crystal; symmetry; functional; enthalpy of formation [eV atom⁻¹]
Sr3Cu2O6; I4/mmm; r²SCAN; -2.0
monoclinic potassium hexafluoroyttrate; -; r²SCAN; -3.6